First-principles data

crystal, case, functional, remark, energy required to deform the sheet [eV]
one Ni atom on free-standing pristine monolayer 1H-MoS2, at the transition state for passing through, r²SCAN+rVV10, -, 3.21
"Ti adatom on free-standing single-layer 1H-MoS2 under 2% biaxial tensile strain, with one S vacancy in the top face and one in the bottom face as close as possible", activated state for permeation through the membrane, r²SCAN+rVV10, -, 2.96
one Ir atom on free-standing pristine monolayer 1T-TiS2, at the transition state for passing through, r²SCAN+rVV10, -, 3.52
one vanadium atom on an unsupported 1H-phase WS2 monolayer with one sulfur vacancy on the upper side, activated state for permeation through the membrane, r²SCAN+rVV10, -, 5.80
single Mg atom on freestanding pristine monolayer 1H-MoTe2, activated state for permeation through the membrane, r²SCAN+rVV10, -, 4.01
one Ca atom on free-standing graphene with a single C vacancy whose 3 rim atoms are replaced by N, at the transition state for passing through, r²SCAN+rVV10, -, 7.04
single Sb atom on free-standing monolayer 1H-MoS2 with one S of the top layer substituted by O, activated state for permeation through the membrane, r²SCAN+rVV10, -, 7.77
single Au atom on free-standing monolayer 1H-WSe2 with one Se of the top layer substituted by O, activated state for permeation through the membrane, r²SCAN+rVV10, -, 6.61
one Bi atom on a free-standing graphene monolayer with a divacancy and 4 substitutional O at its rim, activated state for permeation through the membrane, r²SCAN+rVV10, -, 4.37
"single Pt atom on S-deficient freestanding monolayer 1T-TiS2, with a closest pair of S atoms removed from the top and bottom surfaces", activated state for permeation through the membrane, r²SCAN+rVV10, -, 0.40
one Hf atom on free-standing graphene with a divacancy whose 4 rim atoms each carry one H, at the transition state for passing through, r²SCAN+rVV10, -, 3.41
single Cr atom on freestanding pristine monolayer PtS2 in the 1T phase, activated state for permeation through the membrane, r²SCAN+rVV10, -, 5.93
single Mo atom on free-standing monolayer 1H-WSe2 with one Se of the top layer substituted by O, activated state for permeation through the membrane, r²SCAN+rVV10, -, 2.72
one iron atom on an unsupported 1H-phase MoS2 monolayer with one sulfur vacancy on the upper side, activated state for permeation through the membrane, r²SCAN+rVV10, -, 3.51
one Ru atom on free-standing monolayer 1T-HfSe2 with one Se vacancy in the upper face, at the transition state for passing through, r²SCAN+rVV10, -, 1.11
"one Ir atom on free-standing pristine monolayer 1H-MoS2, at 2% biaxial tension", at the transition state for passing through, r²SCAN+rVV10, -, 6.40
one Sn atom on free-standing monolayer 1T-HfS2 with one S vacancy in the upper face, at the transition state for passing through, r²SCAN+rVV10, -, 4.23
one Na adatom on freestanding perfect h-BN monolayer with the in-plane lattice expanded by 6% biaxially, activated state for permeation through the membrane, r²SCAN+rVV10, -, 8.95
one Mg atom on free-standing pristine monolayer 1H-MoSe2, at the transition state for passing through, r²SCAN+rVV10, the saddle is unconfirmed, 5.68
"single Au atom on suspended pristine single-layer 1H-MoS2, 2% biaxial tension applied", activated state for permeation through the membrane, r²SCAN+rVV10, -, 6.55
single Mn atom on freestanding pristine monolayer SnS2 in the 1T phase, activated state for permeation through the membrane, r²SCAN+rVV10, -, 3.30
one Cr atom on free-standing monolayer 1H-WS2 with two neighbouring empty S columns, at the transition state for passing through, r²SCAN+rVV10, a lower path may be missing, 2.75
one Y atom on free-standing monolayer 1T-SnS2 with one S vacancy in the upper face, at the transition state for passing through, r²SCAN+rVV10, -, 5.08
single K atom on freestanding 1H-WS2 monolayer with an S divacancy formed by removing the top and bottom S atoms of one column, activated state for permeation through the membrane, r²SCAN+rVV10, -, 5.92
lone Ag atom on a substrate-free h-BN monolayer having a single vacancy at an B site, activated state for permeation through the membrane, r²SCAN+rVV10, -, 1.46
"one V atom on suspended graphene with a H-saturated double vacancy, each of its 4 edge atoms bearing one H", activated state for permeation through the membrane, r²SCAN+rVV10, -, 1.94
"Mo adatom on free-standing single-layer 1H-MoS2 under 4% biaxial tensile strain, with one S vacancy in the top face and one in the bottom face as close as possible", activated state for permeation through the membrane, r²SCAN+rVV10, -, 1.89
one W atom on free-standing monolayer 1H-MoS2 with a vacancy of one Mo and all its six S neighbours, at the transition state for passing through, r²SCAN+rVV10, -, 1.66
one Mo atom on free-standing monolayer 1H-MoSe2 with a vacancy of one Mo and three of its Se neighbours (cut from the upper face), activated state for permeation through the membrane, r²SCAN+rVV10, a lower path may be missing, 1.38
"one Ru atom on free-standing monolayer 1T-SnS2 with two S vacancies, one in each face and as close as they can be", at the transition state for passing through, r²SCAN+rVV10, -, 4.32
single Al atom on free-standing monolayer 1H-WSe2 with one Se of the top layer substituted by O, activated state for permeation through the membrane, r²SCAN+rVV10, -, 5.55
isolated Sb atom on free-standing monolayer h-BN with a 55-77 Stone-Wales defect, activated state for permeation through the membrane, r²SCAN+rVV10, the atom heals the defect, 5.81